La2Fe2S5 (space group Cmc21)
functional: r²SCAN
net magnetic moment μ: 0.00 μB/atom